Crystal, Space group, Method, Remark, Result
MoFeNi, P3m1, EAM (force field), without LO-TO splitting, maximum zone-center phonon frequency (no LO-TO splitting) 223 cm^-1
ZnPdAl2, Fm-3m, revPBE, -, calculated bandgap 0.00 eV